Simulation summary

Ag3 Ca1 Ga3 in No. 11, (010) facet, slab thickness = 10.9 Å / HSE / E_vac − E_F 3.83 eV